First-principles data

Formula	Space group	Case	Theory	Surface formation energy [J/m²]
CdIr2Se4 (100)	No. 227	-	r²SCAN	0.9
Zr3Os3SiP2 (10-11)	No. 189	-	r²SCAN	2.2
MgZnGaSbN4 (230)	No. 7	-	r²SCAN	1.4
SrCu2Al2 (103)	No. 139	-	r²SCAN	1.0
Rh3Zn4 (3-1-21)	No. 148	-	r²SCAN	1.9
RbGaSe2 (001)	No. 15	-	r²SCAN+rVV10	0.3
Pt7Te2 (10-14)	No. 155	-	r²SCAN+D4	0.7
Rb2Zn3O4 (221)	No. 15	-	r²SCAN	0.6
SrLa2O4 (001)	No. 62	-	r²SCAN	0.7
Cd31Be7Ga2S40 (-111)	No. 1	-	r²SCAN	0.6
Ni2Ga2Si (11-20)	No. 156	without spin polarization	r²SCAN	1.2
La8Pd9Se12	I-42d	(112) surface	r²SCAN	0.7
Ca4HfTi3O12	P21/c	(100) surface	r²SCAN	1.3
Fe4Ni5Al10	I4/m	(312) surface, no spin	GGA-PBEsol	2.2
B2Se3	R32	(0001) surface	r²SCAN	0.0
K6PdI4 (01-12)	No. 167	-	r²SCAN+rVV10	0.2
diopside (calcium magnesium disilicate)	-	(010) facet	r²SCAN+rVV10	1.3
Be2SiS2Br4 (110)	No. 43	-	r²SCAN	0.2
Cu4SiP11	P-4	(112) surface	r²SCAN	0.8
ScHfN2	P4/nmm	(001) surface	r²SCAN	1.5
Ni2Pd3 (100)	No. 15	-	r²SCAN	1.6
Mn4ScN5 (010)	No. 71	-	GGA-PBEsol	0.9
Hf3WOs2N	Fd-3m	(111) surface	r²SCAN	2.7
Sc2TiO5	Cmcm	(110) surface	r²SCAN+rVV10	1.0